When substitutional Se on the O site (Se$_\text{O}$) in monoclinic hafnium(IV) oxide [P2$_{1}$/c] (charge +3, spin 1/2, on the O site with 3 Hf at a mean 2.08 Å, about C1 symmetry, nucleus: Se with 2 O at 1.93 to 1.98 Å and 3 Hf at 2.55 to 2.83 Å, part of the defect and with the most spin) is calculated with HSE06 (remark: this charge is never the stable one), the net spin on the atom (in its Voronoi cell) is 0.469 electrons, the net s spin on the atom (in its PAW sphere) is 0.041 electrons, the net p spin on the atom (in its PAW sphere) is 0.297 electrons and the net d spin on the atom (in its PAW sphere) is 0.012 electrons.

We ran HSE06 ΔSCF on r2SCAN geometries on substitutional Pb on the Zn site (Pb$_\text{Zn}$) in zincblende zinc monosulfide (charge 0, atom: S with 3 Zn at 2.31 Å and 1 Pb at 2.74 Å, 2.7 Å from the defect) (remark: such values missed their lab check, which had only other elements) and found that its core-level S 2p binding-energy shift (relative to the perfect crystal) is -0.51 eV.

We ran rev-vdW-DF2//r2SCAN+rVV10 on the reaction 1/2 N2(g) → N(surface) on N/Rh(111) with 12.1 N atoms nm⁻² adsorbed on the originally clean surface (0.75 nm^2 surface supercell) (remark: r2SCAN+rVV10 missed its lab check; a rebuilt layer, which a real surface needn't reach; r2SCAN+rVV10's magnetism here may be an artefact) and found that its mean reaction energy (from zero up to this coverage) is 0.33 eV and its mean reaction energy (from 8.0 per nm² up to this coverage) is 0.99 eV.

When Ca2Pt2Cd [Immm] (averaged over orientations, single crystal with fully diffuse surfaces) is calculated with PBEsol + a Boltzmann size-effect model (remark: not checked against measurements; its bulk resistivity comes from a calculation that missed its lab check), the thin-film resistivity at 295 K (5 nm thick) is 25.7 μΩ cm, the thin-film resistivity at 295 K (10 nm thick) is 18.6 μΩ cm, the thin-film resistivity at 295 K (20 nm thick) is 14.6 μΩ cm and the thin-film resistivity at 295 K (50 nm thick) is 12.2 μΩ cm.

When the fourth transition state in the aqueous oxidation of the Ga-As bond of Ga(OH)2(H2O)-AsH2 (a cluster model of GaAs) by HO2⁻ (3 further explicit waters, etchant at 1 mol/L, multistep oxidation; at this point: Ga-As breaks and 2 H transfers) is calculated with B3LYP-D4/C-PCM, the Ga-As distance (bond to the leaving group) is 2.577 Å and the magnitude of the imaginary frequency is 418 cm-1.

We ran HSE06 ΔSCF on r2SCAN+rVV10 geometries on a surface Ga atom (bonded to 3 O, and to N of the adsorbate; 1.1 Å below the adsorbate-free surface's top heavy atom) beside the adsorbed product of the step Hf(NMe2)3* → Hf(NMe2)2* + NMe2* (earlier: Hf(NMe2)4 dissociates at its bond to NMe2) on clean amorphous InGaZnO$_{4}$ (surface coverage 0.86 nm⁻²) (remark: its lab check passed, but had no case like this; one small patch, and a learned potential made the glass; the product may have lower forms) and found that its core-level Ga 2p3/2 binding-energy shift (relative to the substrate's own line) is 0.00 eV.

We ran a collision-limit estimate on CCSD(T)//PBE0-D3(BJ) on the gas-phase reaction VCl3(NCO) → VCl3 + NCO (remark: not checked against measurements; the program warned about an electronic state) and found that its log10 of an upper bound on the high-pressure rate constant in s⁻¹ (200 °C) is -16.9, its log10 of an upper bound on the high-pressure rate constant in s⁻¹ (300 °C) is -10.7 and its log10 of an upper bound on the high-pressure rate constant in s⁻¹ (400 °C) is -6.4.

We ran HSE06 on a Ga vacancy near the SiO$_{2}$ interface on both polar faces of GaN (0.6 Å into the GaN from interface 1 (Ga-face (0001) GaN against SiO$_{2}$), site bonded to 3 N + 1 O) (remark: one site in one model; this method missed its lab check) and found that its isotropic N-14 hyperfine coupling of the atom with the most spin (charge state -1) is 18.4 MHz.

When a Ga atom (bonded to 4 O; 3.36 Å from the defect) at an O vacancy holding one H (charge +1; as H on metal; the missing O was bonded to 2 Ga and 1 Zn; nearest metals Ga at 1.8 Å, Zn at 2.1 Å, Ga at 2.8 Å, Zn at 2.9 Å and Ga at 3.2 Å) in amorphous gallium zinc oxide with an atomic Ga:Zn ratio of 1:1 is calculated with r²SCAN (remark: such values missed their lab check; a learned potential made the glass), the quadrupole coupling C_Q of ⁷¹Ga is -17.7 MHz and the field-gradient asymmetry η is 0.62.

When a bilayer of GaSe-type GaInSe2 (Se-Ga-In-Se from the bottom) on ZrSe2 in AbC BccB stacking (stacking sequence read from the bottom up, capital letters denote anions, lattice-matched by strain) is calculated with optB86b-vdW (remark: not checked against measurements), the valence band maximum relative to the vacuum above is -6.042 eV and the conduction band minimum relative to the vacuum above is -5.505 eV.

When the gas-phase ion-pair formation e⁻ + Sc(NH2)(NEtMe)2 → Sc(NEtMe)2⁺ (rearranged) + NH2⁻ + e⁻ is calculated with PBE0-D3(BJ)//ωB97X-D3(BJ) (remark: not checked against measurements), the thermochemical threshold energy at 0 K is 8.46 eV.

We ran PBEsol on r2SCAN geometries on Al diffusion by exchange with a vacancy in orthorhombic TiSi (titanium monosilicide) [Pnma] (on the Si site, paired with a V_Si, axes b < c < a) (remark: not checked against measurements) and found that its solute-vacancy binding energy (positive if they attract) is -0.02 eV.

When an extra Li atom in amorphous NbN (relaxed from the largest voids, mean over sites) is calculated with RPBE on r2SCAN geometries (remark: the same calculation in r2SCAN missed its lab check; a learned potential made the glass; some hops don't start from their lowest state; single hops understate the barrier to diffusion), the barrier of the easiest single hop is 1.27 eV and the solution energy at the easiest hop's saddle (against bulk Li) is 0.71 eV.

We ran r2SCAN on HSE06 geometries on substitutional Os on the Ga site (Os$_\text{Ga}$) in zincblende gallium monoarsenide [F$\bar{4}$3m] (charge 0, spin 1/2, about C3v symmetry, nucleus: As with 4 Ga at 2.45 to 2.46 Å, 6.24 Å from the atom with the most spin, mean of 3 alike) (remark: sensitive to the k-mesh) and found that its quadrupole coupling eQVzz/h of ⁷⁵As is 6.57 MHz and its net spin on the atom (in its Voronoi cell) is 0.021 electrons.

We ran ωB97M-V/SMD//B3LYP-D4 on the reaction of SiF$_{3}$(AsH$_{2}$) with H$_{2}$O$_{2}$ in water to give SiF$_{3}$(OAsH$_{2}$) and H$_{2}$O (1 M in pure H2O, no dissociation, no explicit solvent waters) (remark: checked against only a few measurements) and found that its Gibbs energy of reaction at 25 °C is -390.3 kJ/mol and its electronic energy of reaction is -406.4 kJ/mol.

When gaseous IrO2Cl (name: chlorodioxoiridium) is calculated with G0W0@ωB97X-D3(BJ)//ωB97X-D3(BJ) (remark: not checked against measurements), the binding energy of occupied level 1 (counted from the highest, with levels of like energy grouped) is 10.5 eV, the binding energy of occupied level 2 (counted from the highest, with levels of like energy grouped) is 11.4 eV, the binding energy of occupied level 3 (counted from the highest, with levels of like energy grouped) is 12.4 eV, the binding energy of occupied level 4 (counted from the highest, with levels of like energy grouped) is 13.1 eV, the binding energy of occupied level 5 (counted from the highest, with levels of like energy grouped) is 13.4 eV and the binding energy of occupied level 6 (counted from the highest, with levels of like energy grouped) is 13.5 eV.

We ran r2SCAN+rVV10 on monolayer TaOFCl in the NbOI$_{2}$ structure with alternating Cl and F bridges and metal–metal dimers across the Cl bridges (geometry optimization started from a polar phase) (remark: not checked against measurements; it has no polar well) and found that its lattice constant along the metal-oxygen chain axis is 3.826 Å, its lattice constant along the halogen-bridged axis is 6.184 Å, its thickness between its outer atomic planes is 3.91 Å and its metal dimerization (long minus short metal-metal distance across the halogen bridges) is 0.442 Å.

We ran r2SCAN ΔSCF on r2SCAN+rVV10 geometries on a surface Ir atom (bonded to 9 Ir, and to N and Ti of the adsorbate; 0.2 Å above the adsorbate-free surface's top heavy atom; one of 2 alike) beside the adsorbed product of the step Ti(NMe2)4 → Ti(NMe2)3* + NMe2* on adsorbate-free Ir (111) facet (surface coverage 0.98 nm⁻²) (remark: its lab check passed, but had no case like this; the product may have lower forms) and found that its core-level Ir 4f7/2 binding energy (from the Fermi level, calibrated to one measured line) is 60.72 eV, its core-level Ir 4f7/2 binding-energy shift (relative to the substrate's own line) is -0.09 eV, its initial-state part of the Ir 4f7/2 shift (relative to the substrate's own line) is -0.22 eV and its final-state (screening) part of the Ir 4f7/2 shift (relative to the substrate's own line) is 0.13 eV.

We ran PBEsol on r2SCAN geometries on an Co atom dissolved interstitially in amorphous Sc$_{2}$O$_{3}$ (most stable site in each amorphous cell, cell-averaged) (remark: not checked against measurements; a learned potential made the glass) and found that its transition level above valence band (+3/+2) is 1.60 eV, its transition level above valence band (+2/+1) is 1.79 eV, its transition level above valence band (+1/0) is 2.57 eV and its transition level above valence band (0/-1) is 3.08 eV.

When the gas-phase proton-transfer reaction NbF$_{5}$ + HBr → NbBrF$_{4}$ + HF is calculated with CCSD(T)//ωB97X-D3(BJ) (remark: the same calculation in ωB97M-V missed its lab check on activation energies; the saddle lies below the separated products; its basis overbinds saddles with such heavy atoms, so the barrier is probably too low), the activation enthalpy at 298 K (from separated reactants, singlet path) is 26.0 kJ/mol.

When titanium substituted for silicon at the (101) twin boundary in MnP-structured NiSi (1 solute atom per 1.01 nm²) is calculated with r²SCAN (remark: not checked against measurements; the fracture surfaces are metastable), the Rice-Wang change in the work of separation per solute atom (negative if embrittling) (solute left where the cleavage finds it) is 0.36 eV, the change in the work of separation per area (solute left where the cleavage finds it) is 0.06 J/m² and the free-surface segregation energy from a substitutional site in bulk NiSi (negative if bound) (solute left where the cleavage finds it) is -0.67 eV.

We ran r2SCAN+rVV10 on the etch step (*Si)2(*SiH)Si• + HCl(g) → (*Si)2(*SiH)SiCl + H(g) (the dangling bond taking Cl from HCl) on H/Si(100)-(2×1) with H-Si-Si-H dimers (supercell cross-section 1.18 nm²) (remark: its k-points omit Γ, so the gap may be too wide) and found that its lowest unoccupied level of the slab (after the step, with any gaseous product gone, relative to vacuum) is -3.78 eV.

When 4H polytype SiC(11$\bar{2}$0), adsorbed O coverage 3.7 nm⁻² on the initially clean surface (1.07 nm^2 surface supercell) is calculated with rev-vdW-DF2//r2SCAN+rVV10 (remark: a lower structure may exist; a rebuilt layer, which a real surface needn't reach; r2SCAN+rVV10 missed its lab check on level shifts), the shift of the vacuum level from the unmodified surface (against the potential deep in the slab) is 0.08 eV.

When the recoil ejection of GeF from the surface of HF-modified Ge(100) (1.6 HF nm⁻² added to the bare p(2×2) buckled-dimer surface) (GeF group with 3 Ge–Ge bonds to the solid and its Ge at 1.68 Å below the outermost atom, launched as a whole with 6.676 eV along the outward normal, 1.28 nm² surface cell, T = 0 K, single trajectory) is calculated with r2SCAN molecular dynamics, the force pulling the GeF back (at 145.3 fs) is 0.71 eV/Å, the force pulling the GeF back (at 179.8 fs) is 0.37 eV/Å and the force pulling the GeF back (at 220.3 fs) is 0.23 eV/Å.

We ran HSE06 on r2SCAN+rVV10 geometries on wurtzite AlN with Ca on 8.33% of the cation sites and Hf on 8.33% of the cation sites ((0001) film at +2% biaxial strain, one quasi-random Al40Ca4Hf4N48 cell, lowest unconstrained path found for polarization reversal in 48 formula units) and found that its calculated band gap (at the transition state) is 3.78 eV.

We ran binary-encounter-Bethe (BEB) theory on G0W0 levels//ωB97X-D3(BJ) on gaseous CoF (name: cobalt monofluoride) (remark: not checked against measurements; a ground state's spin is unsure; spin-contaminated) and found that its peak total electron-impact ionization cross section is 5.67 Å² and its electron energy at the peak of the ionization cross section is 113 eV.

We ran harmonic transition-state theory on RPBE//rev-vdW-DF2 on the adsorbed-state conversion of Hf(NH)Cl$_{4}$ into Hf(HCl)NCl$_{3}$ on (100)-oriented HfN with hafnium/nitrogen surface termination (remark: a lower path, on which other bonds change too, may exist; only an estimate, as no saddle converged) and found that its log10 of the forward rate constant in s⁻¹ (200 °C) is -17.8, its log10 of the forward rate constant in s⁻¹ (300 °C) is -12.1, its log10 of the forward rate constant in s⁻¹ (400 °C) is -8.1 and its log10 of the backward rate constant in s⁻¹ (300 °C) is 6.9.

When an In-centred dangling bond with As₂O₂ back-bonding near the In-terminated InAs(001)/Al$_{2}$O$_{3}$ interface (1.0 Å into the InAs from interface 1, the upper cation-terminated (001) face of InAs against Al2O3, total charge +1, reaction: In-H + H on an anion → bare In + H2) is calculated with r²SCAN (remark: one path at one site in one model; may include a change elsewhere in the stack; not checked against measurements), the reverse barrier is 1.25 eV.

When a Si vacancy near the interface of pseudomorphic Si on Si$_{0.75}$Ge$_{0.25}$(001) (interface 1, 2.1 Å into Si$_{0.75}$Ge$_{0.25}$, 4×Si coordination) is calculated with HSE06 (remark: one site in one model), the net spin moment (charge state +1) is 1 μB, the shortest distance across the vacancy, Si-Si (charge state +1) is 3.17 Å and the largest Hirshfeld spin of one atom, on Si (charge state +1) is 0.45 μB.

When an Ni atom dissolved interstitially in amorphous LaAlO$_{3}$ (most stable site in each amorphous cell, cell-averaged) is calculated with HSE06 on r2SCAN geometries (remark: not checked against measurements; a learned potential made the glass), the transition level above valence band (+3/+2) is 0.57 eV, the transition level above valence band (+2/+1) is 2.86 eV and the transition level above valence band (+1/0) is 3.67 eV.

We ran LAK on r2SCAN geometries on an In atom (with a share of the trapped electrons; neighbours O at 2.16, 2.20 and 2.28 Å; nearest metal Ga at 2.83 Å; 2.54 Å from the defect) at interstitial H (charge -1; as a hydroxyl; nearest metals Ga at 2.4 Å, Ga at 2.5 Å, In at 2.5 Å, Ga at 3.3 Å and Ga at 3.5 Å) in amorphous In-Ga-Zn oxide (In:Ga:Zn = 1:4:1) (remark: such values missed their lab check, which had only other elements; a learned potential made the glass; the structure isn't a minimum in HSE06; metals trap two of the electrons, and in HSE06 such forms are almost never as stable as charge +1; includes a lasting rearrangement of the glass) and found that its quadrupole coupling C_Q of ¹¹⁵In is -270 MHz and its field-gradient asymmetry η is 0.43.

We ran PBEsol ΔSCF on r2SCAN+rVV10 geometries on an N atom (in C4H11N2Zr; bonded to 2 C and Zr) of the adsorbed product of the step O-Zr(NMe2)3* → O-Zr(NMe2)(NMeCH2)* + HNMe2 (earlier: Zr(NMe2)4 binds at O-H and loses NMe2 as HNMe2) on hydroxylated m-ZrO$_{2}$($\bar{1}$11) at a bridging OH coverage of 4.5 nm⁻² (surface coverage 0.75 nm⁻²) (remark: not checked against measurements; the product may have lower forms) and found that its core-level N 1s binding-energy shift (relative to N bonded to 2 C and Zr in gaseous Zr(NMe2)4) is -0.92 eV.